DFT results

Formula	Case	Functional	Partial charge of the reacting Ru atom at the transition state from Bader analysis [e]	Partial charge of the reacting Si atom at the transition state from Bader analysis [e]	Partial charge of the reacting Cl atom at the transition state from Bader analysis [e]
bare Ru(0001)	reaction SiMe2Cl2 → SiC2H6* + Cl* + Cl* (in which further bonds part too; SiMe2Cl2 = dichlorodimethylsilane), 1.01 nm² cell	r²SCAN+rVV10	-0.04	2.74	-0.74